r2SCAN with spin–orbit coupling gives Ni2Pt4Cu3 in C2/m a magnetocrystalline anisotropy constant of 1.45 MJ/m³, a magnetic anisotropy energy (MAE) of 0.54 meV per magnetic atom, an anisotropy field of 14 T, a hardness parameter κ of 5.14 and an upper bound on (BH)_max of 14 kJ/m³.
r2SCAN with spin–orbit coupling gives V5Fe4Co in P4/mmm a magnetocrystalline anisotropy constant of 0.13 MJ/m³ and a magnetic anisotropy energy (MAE) of 0.010 meV per magnetic atom.
r2SCAN with spin–orbit coupling predicts that Mn3Rh3Se8 in R-3m has a magnetocrystalline anisotropy constant of 0.16 MJ/m³ and a magnetic anisotropy energy (MAE) of 0.097 meV per magnetic atom.
r2SCAN with spin–orbit coupling predicts that CsRbEu2Bi2 in P4mm has a magnetocrystalline anisotropy constant of 0.0078 MJ/m³ and a magnetic anisotropy energy (MAE) of 0.0067 meV per magnetic atom.
r2SCAN with spin–orbit coupling predicts that V2NiPd8 in C2/m has a magnetocrystalline anisotropy constant of 0.12 MJ/m³ and a magnetic anisotropy energy (MAE) of 0.040 meV per magnetic atom.
r2SCAN with spin–orbit coupling gives BaCo2N2 in I4/mcm a magnetocrystalline anisotropy constant of 0.062 MJ/m³ and a magnetic anisotropy energy (MAE) of 0.016 meV per magnetic atom.
r2SCAN with spin–orbit coupling gives CrFe2Ni in Cmm2 a magnetocrystalline anisotropy constant of 0.29 MJ/m³, a magnetic anisotropy energy (MAE) of 0.040 meV per magnetic atom, an anisotropy field of 0.53 T, a hardness parameter κ of 0.44 and an upper bound on (BH)_max of 351 kJ/m³.
r2SCAN with spin–orbit coupling gives VCo6Si in P4/mmm a magnetocrystalline anisotropy constant of 0.28 MJ/m³, a magnetic anisotropy energy (MAE) of 0.022 meV per magnetic atom, an anisotropy field of 0.76 T, a hardness parameter κ of 0.65 and an upper bound on (BH)_max of 167 kJ/m³.